First-principles data

r2SCAN+U predicts that the cesium nickel cobalt fluoride CsNiCoF6 (space group Imma) has a formation energy per atom of -2.48 eV per atom.
r²SCAN gives the Mg-Pd-Cu compound MgPdCu (space group P3) a formation energy per atom of -0.45 eV per atom.
r²SCAN gives the titanium nickel boride Ti3Ni2B6 (space group Cmmm) a formation energy per atom of -0.69 eV per atom.
r²SCAN predicts that GeMoO4 (space group P213) has a formation energy per atom of -1.79 eV per atom.
r²SCAN predicts that the erbium gallium nitride Er2Ga3N5 (space group Pca21) (without spin polarization) has a formation energy per atom of -1.14 eV per atom.
r²SCAN gives Fe3Ni24Ge4Sb (space group Pm-3m) a formation energy per atom of -0.15 eV per atom.
r²SCAN predicts that the strontium nitride SrN2 (space group C2/c) has a formation energy per atom of -0.65 eV per atom.
r2SCAN+U gives Ti4O5 (space group I4/m) a formation energy per atom of -2.90 eV per atom.
r2SCAN+U predicts that the manganese tungsten fluoride Mn2WF7 (space group C2) has a formation energy per atom of -2.74 eV per atom.
r²SCAN predicts that the silver gold selenide AgAuSe (space group C2/m) has a formation energy per atom of -0.12 eV per atom.
r2SCAN+U predicts that Cu2NiWO5 (space group P-1) has a formation energy per atom of -1.39 eV per atom.
r²SCAN gives the bismuth vanadium oxide BiVO4 (space group C2/c) a formation energy per atom of -2.04 eV per atom.
r²SCAN predicts that the lithium manganese nickel germanide LiMnNiGe (space group F-43m) has a formation energy per atom of -0.35 eV per atom.
r2SCAN+rVV10 gives SiC (space group R-3m) a formation energy per atom of 0.06 eV per atom. Experimentally, SiC (phase not stated) has a formation enthalpy of -62.76 kJ/mol (298 K).
r²SCAN predicts that the indium molybdenum nitride InMoN2 (space group C2/m) (without spin polarization) has a formation energy per atom of -0.31 eV per atom.
r²SCAN predicts that the yttrium indium nitride YIn4N5 (space group R-3m) has a formation energy per atom of -0.33 eV per atom.
r²SCAN gives orthorhombic CaVO3 a formation energy per atom of -3.02 eV per atom.
optB86b-vdW gives the Ti-Tl compound TiTl2 (space group R-3m) a formation energy per atom of 0.26 eV per atom.
r2SCAN+rVV10 gives SrC3 (space group P21/c) a formation energy per atom of -0.14 eV per atom.
r2SCAN+rVV10 gives the lanthanum nickel selenide La2Ni2Se5 (space group P4/mmm) a formation energy per atom of -1.10 eV per atom.
r2SCAN+rVV10 gives YMg2O2(PO4) (space group C2/c) a formation energy per atom of -3.13 eV per atom.
r²SCAN predicts that α-Ta3P has a formation energy per atom of -0.67 eV per atom.
r²SCAN predicts that the cobalt titanium tungsten nitride CoTi2WN5 (space group P3m1) has a formation energy per atom of -0.78 eV per atom.
r²SCAN gives the Hf-Mo-Mn compound HfMo2Mn (space group P4/nmm) a formation energy per atom of -0.05 eV per atom.